Relaxed structures from a DFT study of the reaction Rh(hfac)(CO)2* → Rh(CO)2* + hfac* on Rh(111) precovered with 11.4 Al per nm²

They can include metastable forms and reference structures, such as a clean host or a free molecule. Learned potentials proposed many of the starting structures, and made any amorphous part.

A slab (Al18Rh100), relaxed in rev-vdW-DF2 with the first 50 atoms held:
118
Lattice="13.4753 0 0 -6.7377 11.67 0 0 0 27.5" pbc="T T F"
Rh 0 1.556 6
Rh 2.695 1.556 6
Rh 5.39 1.556 6
Rh 8.085 1.556 6
Rh 10.78 1.556 6
Rh -1.347 3.89 6
Rh 1.348 3.89 6
Rh 4.043 3.89 6
Rh 6.738 3.89 6
Rh 9.433 3.89 6
Rh -2.695 6.224 6
Rh 0 6.224 6
Rh 2.695 6.224 6
Rh 5.39 6.224 6
Rh 8.085 6.224 6
Rh -4.043 8.558 6
Rh -1.347 8.558 6
Rh 1.348 8.558 6
Rh 4.043 8.558 6
Rh 6.738 8.558 6
Rh -5.39 10.892 6
Rh -2.695 10.892 6
Rh 0 10.892 6
Rh 2.695 10.892 6
Rh 5.39 10.892 6
Rh 1.348 0.778 8.2
Rh 4.043 0.778 8.2
Rh 6.738 0.778 8.2
Rh 9.433 0.778 8.2
Rh 12.128 0.778 8.2
Rh 0 3.112 8.2
Rh 2.695 3.112 8.2
Rh 5.39 3.112 8.2
Rh 8.085 3.112 8.2
Rh 10.78 3.112 8.2
Rh -1.347 5.446 8.2
Rh 1.348 5.446 8.2
Rh 4.043 5.446 8.2
Rh 6.738 5.446 8.2
Rh 9.433 5.446 8.2
Rh -2.695 7.78 8.2
Rh 0 7.78 8.2
Rh 2.695 7.78 8.2
Rh 5.39 7.78 8.2
Rh 8.085 7.78 8.2
Rh -4.043 10.114 8.2
Rh -1.347 10.114 8.2
Rh 1.348 10.114 8.2
Rh 4.043 10.114 8.2
Rh 6.738 10.114 8.2
Rh 1.35 2.332 10.35
Rh 2.687 9.331 10.346
Rh 2.694 0.001 10.365
Rh -1.346 2.34 10.373
Rh 4.044 2.327 10.355
Rh 6.736 2.338 10.364
Rh 9.439 2.33 10.368
Rh -2.696 4.667 10.355
Rh 0.007 4.666 10.371
Rh 2.699 4.672 10.373
Rh 5.397 4.665 10.363
Rh 8.082 4.669 10.364
Rh -4.04 7.001 10.374
Rh -1.354 7.007 10.352
Rh 1.348 7.007 10.357
Rh 4.051 6.996 10.374
Rh 6.741 7 10.358
Rh -5.384 9.341 10.359
Rh -2.696 9.335 10.379
Rh 0.001 9.335 10.376
Rh 5.395 9.335 10.359
Rh -1.35 11.668 10.373
Rh 1.346 11.665 10.352
Rh 4.046 11.667 10.362
Rh 6.729 11.66 10.359
Rh 8.094 1.538 12.566
Rh -0.001 1.582 12.565
Rh 2.676 1.587 12.584
Rh -1.36 3.894 12.639
Rh 1.337 3.896 12.64
Rh 4.046 3.915 12.565
Rh 6.73 3.9 12.636
Rh 9.44 3.895 12.573
Rh -2.695 6.207 12.593
Rh 0.018 6.224 12.558
Rh 2.693 6.223 12.626
Rh 5.394 6.232 12.645
Rh 8.066 6.223 12.623
Rh -1.337 8.546 12.649
Rh 1.375 8.549 12.631
Rh 6.712 8.547 12.56
Rh 4.043 8.557 12.576
Rh -5.435 10.915 12.641
Rh -2.713 10.905 12.634
Rh 0.005 10.9 12.594
Rh 2.697 10.898 12.575
Rh 5.357 10.884 12.594
Rh 10.773 1.549 12.66
Rh 5.389 1.58 12.661
Rh -4.073 8.561 12.651
Al 5.445 0.01 14.618
Al 2.562 0.135 14.601
Al 13.061 0.223 14.569
Al 9.365 0.672 14.567
Al 6.899 2.298 14.594
Al 3.871 2.535 14.577
Al 0.028 3.032 14.59
Al 10.69 3.203 14.584
Al 8.097 4.657 14.58
Al 4.092 5.375 14.591
Al 1.29 5.555 14.588
Al -1.276 6.763 14.568
Al 9.441 6.924 14.607
Al 5.381 7.906 14.577
Al -2.713 9.325 14.632
Al 0.132 9.348 14.596
Al 2.887 9.407 14.559
Al 7.822 9.352 14.602
